First-principles data

With r²SCAN, we obtain for LaZnAl (C2/m, #12) a calculated bandgap of 0.0 eV.

Calculations on Ho4GaSe3 (I4/mmm, #139) with r2SCAN+rVV10 yield a mass per unit volume of 8.55 g/cm³, a formation energy with respect to competing phases of -7 meV/atom and an electronic density of states at the Fermi level N(EF) of 0.22 per eV per atom.

Calculations on TbFe6Al6 (Immm) with r²SCAN yield a bulk elastic modulus of 121 GPa.

Calculations on HfSnO4 (Cmmm, #65) with MPB, on r2SCAN with the gap of HSE06 yield a minimum center-to-center spacing of two waveguides at a wavelength of 532 nm of 926 nm.

With Eliashberg theory (on r2SCAN's linear response, with PBEsol's spin-orbit correction), we obtain for Ta3Nb2Ru (Imma, #74) a λ × mean-squared phonon energy from r2SCAN (SOC correction included, if any) of 180 meV² and an ω_log (r2SCAN, with any SOC correction) of 16.0 meV.

With r2SCAN+rVV10, we obtain for Zn3BeTe4 (P-43m, #215) a κL along a at 300 K (BTE, r2SCAN) of 16.46 W m-1 K-1, a κph(300 K) parallel to b from the Peierls–Boltzmann equation at the r²SCAN level of 16.46 W m-1 K-1, a κph ∥ c (300 K, BTE, r2SCAN) of 16.46 W m-1 K-1, a phonon mean free path at 50% cumulative lattice thermal conductivity at 300 K (BTE, r2SCAN) of 300.2 nm, an average lattice thermal conductivity κL at 300 K without isotope scattering (Boltzmann transport equation, r2SCAN) of 17.30 W m-1 K-1 and a fractional four-phonon contribution to the inverse lifetime of heat-carrying phonons at 300 K from Boltzmann transport theory at the r2SCAN level of 15.0 %.

With evGW0 from r2SCAN, we obtain for GaAl3As4 (P-43m, #215) an Eg^dir (evGW₀) of 2.42 eV. Measurements on Ga0.25Al0.75As (alloy, F-43m) find a smallest direct gap of 2.42 eV (300 K, Schottky barrier photoresponse).

Calculations on Mg3SeS2 (Cc, #9) with HSE yield a calculated bandgap of 4.1 eV.

Calculations on MgBe2Se3 (Cc, #9) with Boltzmann equation in r2SCAN yield an off-diagonal share of κ_lat at 300 K with the r2SCAN meta-GGA of 0.98 %, a highest-to-lowest directional ratio of lattice thermal conductivity κl at 300 K obtained by solving the BTE with r2SCAN force constants of 1.06, a κ_lat along the lowest-conductivity axis (T = 300 K, BTE, r²SCAN) of 18.88 W m-1 K-1, a r2SCAN average phonon linewidth-to-frequency ratio at 300 K of 0.6 % and an average κL at 300 K (BTE, r2SCAN) of 19.37 W m-1 K-1.

With vdW-DF-cx, we obtain for indium monosulfide (P3m1, #156) a mass per unit volume of 4.08 g/cm³ and a formation energy with respect to competing phases of 151 meV/atom. In experiments on InS (Pnnm), the density is 5.18 g/cm³.

With r²SCAN, we obtain for Tb2SeS2 (Immm, #71) (remark: 4f moments left out) a total magnetic moment per atom of 0.0 μB per atom.

Calculations on CaCd2O3 (Immm, #71) with r²SCAN yield a mass per unit volume of 6.55 g/cm³, a formation energy with respect to competing phases of -1 meV/atom and an atomization energy per atom of 4.04 eV per atom.

With r²SCAN, we obtain for Cu2BeSnS4(001) surface (I-42m, #121) a VBM depth below vacuum of 4.8 eV.

Calculations on CdZn3Se4 (P-43m, #215) with PBEsol, with HSE06's band energies yield a momentum scattering time of holes of 26 fs, a full-matrix-element hole mobility along the axis where it is largest of 60 cm2/V·s, a magnitude of the Seebeck coefficient at a hole concentration of 10¹⁸ cm⁻³ in that model of 470 uV/K, a HSE06 valence-band density-of-states mass of 1.12 mₑ, a μ(m*_DOS/m0)^(3/2) for electrons of 36 cm2/V·s and a hole weighted mobility μw (mobility × DOS mass^(3/2)) of 72 cm2/V·s.

With r²SCAN, we obtain for BaAu4Ga4 (P42/nmc, #137) a highest zone-centre vibrational wavenumber excluding the longitudinal-optical (LO) shift of 189 cm-1 and a wavenumber of the softest optical phonon of -20 cm-1.

Calculations on Ti5ZnGa3(10-10) surface (P63/mcm, #193) with r²SCAN yield a surface energy of 1.8 J/m².

With r²SCAN, we obtain for Pb2HfZrO6(310) surface (Cm, #8) a surface energy of 1.1 J/m².

Calculations on copper chromate (Cmcm, #63) with r2SCAN+U yield a total magnetic moment per atom of 0.0 μB per atom.

Calculations on Ca3Al (P63/m, #176) with r²SCAN yield a G of 10 GPa and a Young's modulus (Y) of 27 GPa.

With isotropic Eliashberg theory in r2SCAN, we obtain for LaYMg4 (F-43m, #216) an isotropic Eliashberg Tc (r2SCAN) of 3.4 K.

With r²SCAN, we obtain for Fe2CoAl (P4/nmm, #129) a mass per unit volume of 7.02 g/cm³, a formation energy with respect to competing phases of 32 meV/atom, an atomization energy per atom of 4.67 eV per atom and an electronic density of states at the Fermi level N(EF) of 0.43 per eV per atom.

With r2SCANh, we obtain for CaAlSiO4F (C2/c) (remark: without LO-TO splitting) a maximum zone-center phonon frequency (no LO-TO splitting) of 992 cm-1.

Calculations on the (01-12) surface of SrHgS2 (R-3m) with r²SCAN yield a surface energy of 0.2 J/m².

Calculations on Sr3AlO4F (I4/mcm) with HSE yield a calculated bandgap of 5.9 eV.

Calculations on LaRhGa2 (Cmmm, #65) with r²SCAN yield a formation energy from the elements of -0.8 eV per atom.

With HSE, we obtain for AuSc3O6 (P-1, #2) an atomic volume of 11 Å3/atom.

Calculations on SrPdGa3 (Cmcm) with r²SCAN yield a formation energy from the elements of -0.7 eV per atom.

Calculations on the (001) surface of Sc5SnTe5 (C2/m) with r2SCAN+rVV10 yield a surface energy of 0.7 J/m².

Calculations on KTlO2 (R-3m, #166) (gap: own, wavelength: 2000, height: 400) with r2SCAN+rVV10, with independent particles yield a n_max at 2000 nm of 2.27.

With HSE06 with spin-orbit coupling where it matters, at 300 K, we obtain for PZT 50/50 (P4mm, #99) a valence-band DOS effective mass md* from HSE06 of 0.97 mₑ.

Calculations on Y3Te2S (P-3m1, #164) with r2SCAN+rVV10 yield a total magnetic moment per atom of 0.0 μB per atom.

Calculations on AgMn(PO4)2 (P21/c, #14) (temperature: 300) with r2SCAN+U (remark: without scattering by spins) yield a r2SCAN+U Boltzmann-transport lattice thermal conductivity κl along the highest-κ direction at 300 K of 7.51 W m-1 K-1, an average lattice thermal conductivity of the isotopically pure crystal at 300 K (BTE, r2SCAN+U) of 5.95 W m-1 K-1, a κL along a at 300 K (BTE, r2SCAN+U) of 5.61 W m-1 K-1, a lattice thermal conductivity along the b axis at 300 K (BTE, r2SCAN+U) of 7.51 W m-1 K-1 and a c-axis lattice thermal conductivity at 300 K from the Boltzmann transport equation with r2SCAN+U of 4.42 W m-1 K-1.